| Crystal | Symmetry | Case | Theory | ΔE vs. the undeformed cell [meV per atom] | avg. in-plane stress (+ = tension) [GPa] |
|---|---|---|---|---|---|
| ordered Hf₀.₅Zr₀.₂₅Ti₀.₂₅Si | Pm, #6 | +1.5% biaxial strain in the (100) plane | PET-OMAD-S (machine-learned potential) | 6.821 | 4.323 |